DFT (r2SCAN) run on InGaZnO4 (P2/m), Cr on Ga's site, with its cations ordered, net spin 1 μB at charge +2 and 2 μB at charge +1 (remark: from an extrapolated curve; such values missed their lab check) finished: energy released on relaxing charge state +2 from the equilibrium geometry of charge state +1 to its own = 0.84 eV, SHR in charge state +2, from the geometry of charge state +1 = 22
r2SCAN+rVV10 run on OH-terminated α-cristobalite SiO2(101), 4.9 single SiOH/nm², reaction O-AlEt2* → O-AlHEt* + CH2=CH2 (β-hydride elimination; following O-H* + AlEt3 → O-AlEt2* + C2H6; the grafted Al is bonded to one O and one OH of the surface), 1.63 nm² surface cell finished: ZPVE correction to the activation barrier = -0.15 eV, ZPE correction to the reaction energy, with separated products as the final state = -0.20 eV